DFT results

Crystal & Space group & System & Theory & Substitution energy [eV] \\
\hline
AlB2-type TaB2 & P6/mmm & Zr substitutional on Ta, 1-in-8 doping, with +0.75% equibiaxial strain parallel to (0001) & PET-MAD-S 1.6 (machine-learned potential) & -1.3 \\